Task: estimate the PBEsol result for rock-salt MgSe in Fm-3m (-2% uniaxial strain along [111]).
Answer: volume 20.0 Å³ per atom

Q: What does r²SCAN give for Y4Hf3ZrPb4 in C2/m (on the lattice of Y4Hf3ZrSb4)?
A: The electronic DOS in a window of about ±0.4 eV centered on the Fermi energy is 1.040 states/eV per atom.